Simulation summary

| formula | symmetry | system | functional | result |
|---|---|---|---|---|
| Al2B2N3P | P3m1, #156 | - | HSE06@PBE | calculated bandgap 1.66 eV |
| stannite copper zinc germanium selenide | - | - | PBEsol | heat of formation -0.34 eV/atom |
| Pt3ZnO6 | Cmmm, #65 | uniaxially strained by +0.5% along [100] | HSE06@PBE | calculated bandgap 1.28 eV |
| GaB4P5 | Cm, #8 | applied [001]–[010] shear of +1.2% | PET-MAD-S 1.6 (machine-learned potential) | elastic strain energy 0.620 meV atom⁻¹; shear component of the stress tensor 1.304 GPa |
| C2Si | P3m1 | -3.6% biaxial strain in the (0001) plane, other dimensions held | PBE | elastic strain energy 48.84 meV atom⁻¹; avg. in-plane stress (+ = tension) -25.95 GPa |
| ReSSe | - | 2D sheet | r2SCAN | workfunction 4.59 eV |
| SnGeSiN4 | Pm, #6 | - | HSE06@PBE | calculated bandgap 2.84 eV |
| TaSi | Cmmm, #65 | - | PET-OMAD-S (machine-learned potential) | volume per atom 15.4 Å^3/atom |